Computed values

Compound	Symmetry	Functional	Calculated VBM–CBM gap [eV]
tetragonal CsAuI$_{2}$Cl	I4/mmm, tetragonal	r²SCAN	0.7